Computed values

HISS gives B4 MgS an orientationally averaged effective hole mass (harmonic average) of 0.709 m_0, a G_VRH of 21.59 GPa, a Hill-averaged Young's modulus of 58.02 GPa, an elastic stiffness c11 of 93.48 GPa, an elastic stiffness c12 of 51.38 GPa and an elastic stiffness c13 of 44.30 GPa.

DFT (LDA) gives LaYAl2O6 in #123 (1 + 1 superlattice) (remark: doubtful) an orientationally averaged effective hole mass (harmonic average) of 0.836 m_0.

DFT-PBEsol predicts that CaMgSn2O6 in #38 (1 + 1 superlattice) (remark: doubtful) has an orientationally averaged effective hole mass (harmonic average) of 2.514 m_0.

DFT-PBEsol gives HfFeZn4 in #216 an orientationally averaged effective hole mass (harmonic average) of 0.341 m_0, a G_VRH of 80.21 GPa, a Hill-averaged Young's modulus of 203.7 GPa, an elastic stiffness c11 of 260.5 GPa, an elastic stiffness c12 of 90.78 GPa and an elastic stiffness c44 of 77.25 GPa.

MGGAC predicts that B4SbAsP2 in Pm (2 + 2 superlattice) has an orientationally averaged effective hole mass (harmonic average) of 0.337 m_0.

PBEsol+SOC predicts that KNaCu2Te2 in P-3m1 has an orientationally averaged effective hole mass (harmonic average) of 0.121 m_0.

DFT (r2SCAN) gives SnSiO4 in #65 an orientationally averaged effective hole mass (harmonic average) of 1.372 m_0.

DFT (r2SCAN) gives RbBaP in F-43m (remark: doubtful) an orientationally averaged effective hole mass (harmonic average) of 1.269 m_0.